Al1 Mo4 Se8 (F$\bar{4}$3m) (input structure: Imm2) was studied in PBE (remark: doubtful: the cell's symmetry or starting geometry may have kept it from a lower structure), where its total magnetic moment per atom equals 0.1 μB per atom.
Ba1 Eu1 S4 Sn1 (P2$_{1}$/c) was studied in PBE+U, where its total magnetic moment per atom equals 1.0 μB per atom.
Al1 Cr4 Cu1 S8 (F$\bar{4}$3m) (at 3 GPa) was studied in PBE, where its total magnetic moment per atom equals 0.9 μB per atom.
Within PBE+U, As2 Cr3 O8 (P2$_{1}$/c) is found to have a total magnetic moment per atom of 0.3 μB per atom.